When the Hf(0001)/w-AlN(0001)/Hf(0001) junction in short circuit (8 cation planes thick, hcp Hf strained to fit the film, single domain, at the interface that the polarization points away from) is calculated with r2SCAN+rVV10 (remark: not checked against measurements; an interface reacted), the areal density of contacts from the film's N to the electrode's Hf is 72.1 per nm², the shortest length of contacts from the film's N to the electrode's Hf is 2.21 Å, the mean length of contacts from the film's N to the electrode's Hf is 2.22 Å, the areal density of contacts from the film's Al to the electrode's Hf is 36.0 per nm², the shortest length of contacts from the film's Al to the electrode's Hf is 2.85 Å and the mean length of contacts from the film's Al to the electrode's Hf is 2.85 Å.